According to r²SCAN, an O atom (bonded to 1 Ga and 2 Zn; to 1 Ga and 3 Zn without the defect; 2.49 Å from the defect) at an O vacancy (charge +2; the missing O was bonded to 1 In, 1 Ga and 2 Zn; nearest metals Ga at 2.2 Å, Zn at 2.2 Å, Zn at 2.3 Å, In at 2.5 Å and Zn at 2.9 Å) in amorphous multicomponent oxide with In, Ga and Zn cations in a mole ratio of 1:3:6 (remark: not checked against measurements; a learned potential made the glass; without the cell's charged background, about 0.2 eV higher per unit of positive charge; with the core hole its sign may differ) has an initial-state chemical shift of the O 1s binding energy from its mean in the defect-free film of 0.08 eV and an initial-state O 1s core-level binding energy shift relative to the same atom in the defect-free structure of 0.30 eV.